Simulation summary

| Formula | Space group | System | Theory | Remark | Result |
|---|---|---|---|---|---|
| cubic Y2O3 | Ia-3 | Si on Y's site, on the Y site with 6 O neighbours at a mean 2.28 Å, net spin 0 μB at charge -1 and 1 μB at charge -2, in a metastable form at charge -1 | HSE06 hybrid DFT | it has rearranged away from the named sites; such energies were too low in their lab check | vertical photoionization energy (electron release from charge -2) 1.90 eV |
| monoclinic zirconia | - | native Zr interstitial, net spin 1 μB at charge +1 and 0 μB at charge 0 | r2SCAN meta-GGA | such energies were too low in their lab check | vertical photoionization energy (electron release from charge 0) 1.03 eV |
| m-hafnium oxide | - | Ba–vacancy complex (Ba_Hf–V_O), on the O site with 3 Hf neighbours at a mean 2.08 Å, net spin 0 μB at charge 0 and 1 μB at charge -1 | HISS | such values missed their lab check | vertical photoionization energy (electron release from charge -1) 2.64 eV |
| alpha-alumina | R-3c, #167 | Al-site Pt, net spin 1 μB at charge -4 and 0 μB at charge -5 | DD-r²SCAN | it has rearranged away from the named sites; one charge is never the lowest (negative U); the same atoms are lower as another defect; an unsure charge correction; such values missed their lab check | vertical photoionization energy (electron release from charge -5) 4.37 eV; vertical emission energy if radiative (hole capture at charge -5) 5.78 eV |
| C | Fd-3m | Se on C's site, net spin 1 μB at charge -1 and 0 μB at charge -2, in a metastable form at charge -1 | HISS | such values missed their lab check | vertical photoionization energy (electron release from charge -2) 1.26 eV; vertical emission energy if radiative (hole capture at charge -2) 4.76 eV |
| 4H-silicon carbide | - | N–O complex (N_C–O_C), on the hexagonal site of C and the quasi-cubic site of C, net spin 1 μB at charge 0 and 0 μB at charge -1, in a metastable form at charge 0 | HSE06 hybrid DFT | one charge is never the lowest (negative U); it has rearranged away from the named sites; such energies were too low in their lab check | vertical photoionization energy (electron release from charge -1) 1.14 eV; vertical emission energy if radiative (hole capture at charge -1) 2.00 eV |
| IGZO | P2/m, #10 | N–vacancy complex (N_O–V_Zn), with its cations ordered, on the O site with 2 Ga + 2 Zn neighbours at a mean 1.99 Å, net spin 2 μB at charge +1 and 1 μB at charge 0 | r2SCAN meta-GGA | one charge is never the lowest (negative U); such energies were too low in their lab check | vertical photoionization energy (electron release from charge 0) 1.58 eV; vertical emission energy if radiative (hole capture at charge 0) 0.21 eV |
| bixbyite indium oxide | Ia-3, #206 | N–vacancy complex (N_O–V_In), on the In site with 6 O neighbours at a mean 2.19 Å, net spin 1 μB at charge +1 and 2 μB at charge 0, in a metastable form at charge +1 | HISS | one charge is never the lowest (negative U); such values missed their lab check | vertical photoionization energy (electron release from charge 0) 2.96 eV |
| A-lanthanum oxide | - | La-site Ge, net spin 0 μB at charge +1 and 1 μB at charge 0 | DD-r²SCAN | one charge is never the lowest (negative U); such values missed their lab check | vertical photoionization energy (electron release from charge 0) 3.57 eV |
| tetragonal SrTiO3 | I4/mcm | Pd on Ti's site, net spin 1 μB at charge -1 and 2 μB at charge -2 | r2SCAN meta-GGA | depends on the cell's size; may include a distortion of the host itself; such energies were too low in their lab check | vertical photoionization energy (electron release from charge -2) 1.49 eV; vertical emission energy if radiative (hole capture at charge -2) 0.81 eV |
| c-boron nitride | - | B-site Cr, net spin 4 μB at charge -1 and 5 μB at charge -2 | r2SCAN meta-GGA | such energies were too low in their lab check | vertical photoionization energy (electron release from charge -2) 0.39 eV; vertical emission energy if radiative (hole capture at charge -2) 4.60 eV |
| rutile titanium dioxide | P42/mnm, #136 | Ti-site Al, net spin 2 μB at charge +1 and 1 μB at charge 0 | HSE06 hybrid DFT | depends on the cell's size; the host also self-traps holes; such energies were too low in their lab check | vertical photoionization energy (hole release from charge +1) 1.75 eV |